Formula; Space group; System; Functional; Remark; Result
wurtzite CdSe; P63mc; Si on Se's site; r2SCAN+rVV10 with HSE06 band edges; "spin-orbit coupling matters here, and is left out; a charge may not be stable"; "triple donor level (3+/2+) above Ev 0.28 eV; triple donor level (3+/2+) below Ec 1.31 eV"
gas-phase ion-pair formation e⁻ + ZnH(SiMe3) → ZnH⁻ + SiMe3⁺ + e⁻; -; -; B2GP-PLYP-D3(BJ)//ωB97X-D3(BJ); not checked against measurements; thermochemical threshold Eth(0 K) 8.29 eV
OH-terminated amorphous SiO2 (4.1 OH nm⁻²); -; "tricarbonyl(trimethylenemethane)ruthenium adsorbed on a full inhibitor layer of acetic acid (bound by AcOH + OH* → C2H3O2* + H2O; 3.4 per nm²), less one molecule per cell,, 1.45 nm² surface unit cell"; r2SCAN+rVV10; "not checked against measurements; one patch of a glass that a learned potential made; the slab has a lower form"; adsorption energy for molecular (undissociated) adsorption, negative if favorable -0.65 eV
Ru(0001) with 4.0×10¹⁴ cm⁻² Cl adsorbed on the terrace; -; etch step *RuO2Cl + *Cl → RuO2Cl2(g) (the Ru is an adatom, and takes Cl from the terrace), surface unit cell of 1.01 nm²; RPBE//r2SCAN+rVV10; "not checked against measurements; a structure isn't fully relaxed"; "ΔEr to the lowest-energy adsorbed product found 0.29 eV; desorption energy of the gaseous product from its lowest adsorbed form found 3.15 eV"
Au; Fm-3m; free-standing 1.33 nm diameter [110] nanowire, 23-atom repeat unit, axial transport at 300 K; r2SCAN meta-GGA; not checked against measurements; "G_ball (ΔEF = -0.2 eV) 16.9 G₀; G_ball (ΔEF = -0.1 eV) 17.0 G₀; G_ball (ΔEF = +0.1 eV) 16.5 G₀; G_ball (ΔEF = +0.2 eV) 15.9 G₀"
amorphous InGaZnO_x (In/Ga/Zn molar ratio 2/1/2); -; "O atom (bonded to 1 In and 3 Zn; 2.78 Å from the defect) at interstitial H (charge -1; as H on metal; nearest metals Zn at 1.7 Å, Zn at 1.7 Å, In at 2.7 Å, In at 3.2 Å and Zn at 3.4 Å)"; r2SCAN meta-GGA; "such values missed their lab check; a learned potential made the glass; usually not the lowest form at this charge; the sign means little, as η is near 1"; "¹⁷O C_Q 2.35 MHz; quadrupolar asymmetry 0.97"
wurtzite GaN co-doped with Mg (4.17% of cation sites) and Zr (4.17% of cation sites); -; cell relaxed to zero stress, single Ga44Mg2Zr2N48 SQS, all units switched together via the layered hexagonal phase; DFT (PBEsol); "the same calculation in r2SCAN+rVV10 missed its lab check; real films switch at far lower fields"; "intrinsic coercive field from the maximum slope of the switching path, forward 34.6 MV/cm; intrinsic coercive field from max. dE/dP along the path, backward switching 33.6 MV/cm"
OH-terminated amorphous HfO2 (6.7 OH nm⁻²); -; "reaction O-H* + HfCl4 → O-HfCl3* + HCl at a full inhibitor layer of pyrrole (bound by pyrrole + OH* → C4H4N* + H2O; 3.3 per nm²), 1.19 nm² surface unit cell"; optB88-vdW//r2SCAN+rVV10; "not checked against measurements; from a constrained structure, not a true saddle; one patch of a glass that a learned potential made; the true top may be higher"; "energy of the transition state with respect to the separated reactants 0.12 eV; energy barrier with respect to the adsorbed state 1.13 eV; TS energy on the inhibited surface relative to that on the uninhibited surface, each at its best site 1.61 eV"
perovskite NaTaO3; -; (001) film at -1% biaxial strain, space group Pnma; r2SCAN+rVV10; not checked against measurements; "O character of the VBM 0.98; normalised weight w_Ta at the conduction band edge 0.95; normalised weight w_O at the conduction band edge 0.05"
one hydrogen atom introduced into the amorphous Ta4N5 structure; -; in one cell, at the most stable site, with nearby atoms Ta 1.89, Ta 1.89, Ta 2.02, N 2.12 Å away, without zero-point energy; RPBE on rescaled r2SCAN geometries; "not checked against measurements; a learned potential made the glass"; solution energy per atom at the most stable site relative to H2 gas -0.28 eV
chlorine at the Σ5 (001) twist grain boundary in face-centered cubic rhodium; -; Γ = 1/0.72 atoms/nm²; RPBE; only its sign in r2SCAN was checked against measurements; change in ideal work of separation per segregant atom, Rice-Wang thermodynamic model, segregant remaining at its as-fractured site (negative if embrittling) -3.15 eV
freestanding (100)-oriented rutile SnO2 (P42/mnm) film 2 cation layers thick; -; adsorbate-free; HSE06 on r2SCAN+rVV10 geometries; "this method missed its lab check; the k-mesh can miss a band edge"; ionization energy (IE) from the bulk VBM to the mean vacuum level of the two faces 9.10 eV